{"formula": "HfTe2 (hafnium(IV) telluride)", "sg": "P6_3mc, no. 186", "case": "+1.6% biaxial (0001) strain at constant perpendicular cell length", "xc": "r2SCAN+rVV10", "remark": "doubtful: the gap is so narrow that the bands may be crossed or inverted", "calculated minimum direct energy gap [eV]": 0.817}